First-principles data

Q: What does r2SCAN+rVV10 give for the reaction O-H* + InMe3 → O-InMe2* + CH4 (first ligand exchange) on Si(100)-2×1 saturated with coadsorbed OH and H (one pair per dimer, all OH on one side of the row) (computational cell spanning 1.18 nm^2)?
A: The μ<sub>z</sub>(TS) − μ<sub>z</sub>(initial surface) per cell with z pointing out of the surface is 0.06 e Å, the Hirshfeld atomic charge q of the O reaction center at the transition state is -0.29 e, the Hirshfeld atomic charge q of the H reaction center at the transition state is 0.07 e, the Hirshfeld atomic charge q of the In reaction center at the transition state is 0.55 e, the Hirshfeld atomic charge q of the C reaction center at the transition state is -0.25 e and the reaction-induced change in the cell's outward surface dipole, with any gaseous byproduct removed, relative to the surface before the step is 0.17 e Å.

Q: What does PBEsol ΔSCF on r2SCAN+rVV10 geometries give for a C atom (bonded to 2 H and 2 C; one of 2 alike) of intact adsorbed butanal on amorphous Si3N4 with 4.3 NH2 and 4.3 NH per nm² (coverage 0.86 per nm²) (remark: its lab check passed, but had no case like this; one small patch, and a learned potential made the glass; the surface is metastable, as it has a lower form; at best metastable, as a reacted form is lower)?
A: The C 1s BE (vs. E<sub>vac</sub> of the adsorbate-free surface, one-point calibration to experiment) is 289.55 eV.

Q: What does r2SCAN-D4//ωB97X-D3(BJ) give for the gas-phase ion-pair formation e⁻ + Si(NMe2)3 → Si(NMe2)2⁺ + NMe2⁻ + e⁻ (remark: not checked against measurements)?
A: The thermodynamic energy threshold E<sub>thr</sub> at 0 K is 8.86 eV.

Task: estimate the DD-r2SCAN result for a defect pair of an O-site vacancy and O-site F (V<sub>O</sub>–F<sub>O</sub>) in m-hafnium(IV) oxide (first O site 4-coordinate by Hf, mean 2.20 Å, second O site 3-coordinate by Hf, mean 2.08 Å, spin-only moments 1 μB (charge 0) and 0 μB (charge -1)).
Answer: (0/-1) thermodynamic transition level above the valence band edge 5.92 eV and (0/-1) thermodynamic transition level below the conduction band edge 0.66 eV

Q: What does r2SCAN with half a core hole give for an O atom (of a hydroxyl; neighbours Ga at 1.88 Å (which has 4 O), Ga at 2.08 Å (5 O); H at 0.977 Å; 0.98 Å from the defect) at interstitial H (charge +1; as a hydroxyl; nearest metals Ga at 2.4 Å, Ga at 2.5 Å, Ga at 2.5 Å, Ga at 2.7 Å and Ga at 2.8 Å) in amorphous Ga<sub>2</sub>O<sub>3</sub> (broadening of 1 eV, energy axis shifted so the ZnO peak matches experiment) (remark: not checked against measurements; a learned potential made the glass)?
A: The height of the only peak in the O K-edge absorption cross-section is 1.52 Mb.

Q: What does PBEsol + a Boltzmann size-effect model give for LuOs<sub>2</sub>Si<sub>2</sub> in I4/mmm (Fuchs–Sondheimer p = 0, no grain-boundary scattering, averaged over orientations) (remark: not checked against measurements; its bulk resistivity comes from a calculation that missed its lab check)?
A: The 295 K resistivity of a 5 nm-thick film is 28.1 uOhm cm, the 295 K resistivity of a 10 nm-thick film is 22.5 uOhm cm, the 295 K resistivity of a 20 nm-thick film is 19.6 uOhm cm and the 295 K resistivity of a 50 nm-thick film is 17.9 uOhm cm.

Q: What does r2SCAN + Boltzmann transport with a constant mean free path give for Lu<sub>3</sub>Pd<sub>4</sub> in R-3 (r2SCAN lattice parameters and atomic positions) (remark: this method missed its lab check; the mean Hall coefficient's sign depends on the scattering that is assumed; the bands' parts of the mean Hall coefficient nearly cancel, so unequal scattering could change even its sign)?
A: The weak-field ordinary Hall coefficient at 295 K with the magnetic field along the a axis is 2.24 ×10⁻¹⁰ m³/C, the ordinary weak-field Hall coefficient at 295 K with the field along the c axis (negative for electron-like carriers) is 0.691 ×10⁻¹⁰ m³/C and the orientationally averaged weak-field ordinary Hall coefficient at 295 K is 1.73 ×10⁻¹⁰ m³/C.

Q: What does B2GP-PLYP-D3(BJ)//ωB97X-D3(BJ) give for gas-phase ScCl<sub>3</sub>(NH<sub>3</sub>) fragmenting into ScCl<sub>2</sub>(NH<sub>3</sub>) and atomic chlorine (remark: not checked against measurements)?
A: The bond dissociation energy at 0 K is 5.38 eV.